First-principles data

Mg3ZnSi4N8 (space group C2) by HSE06 → energy of mixing ΔE_mix (reference states: ZnSiN₂ and MgSiN₂, both in space group I4̄2d) -1.848 meV/atom